AlGa$_4$P$_3$Sb$_2$ (Cm, no. 8) by r2SCAN meta-GGA => calculated band gap E$_g$ 0.8 eV